Q: What does r2SCAN+rVV10 give for Cr3WSb8 [P422]?
A: The calculated bandgap is 0.00 eV.

Task: estimate the r2SCAN result for Ag2GeSTe2 [Cmc21].
Answer: enthalpy of formation -0.13 eV per atom

Q: What does LDA give for ordered NaIn0.5Ga0.5H2 [Amm2]?
A: The calculated minimum direct band gap is 0.969 eV.

Task: estimate the DD-RSH-CAM result for MgLu2SnO6 [R-3] (in the unit cell of MgLa2SnO6).
Answer: calculated bandgap 6.47 eV

Q: What does vdW-DF2 give for Ti2CSi [Imm2]?
A: The enthalpy of formation is -0.28 eV per atom.

Task: estimate the PET-OMat-S (machine-learned potential) result for Si5Ge [P3m1].
Answer: cell volume per atom 20.9 Å³/atom

Q: What does LDA give for Zr2PdZn [P4/mmm]?
A: The mean density of states in a window of roughly ±0.2 eV centred on EF is 0.767 states/eV per atom and the mean Fermi velocity ⟨vF⟩ is 3.627 10⁵ m/s.

Q: What does MACE-MPA-0 (machine-learned potential) give for BaCuSnSb [Cmcm]?
A: The cell volume per atom is 28.1 Å³/atom.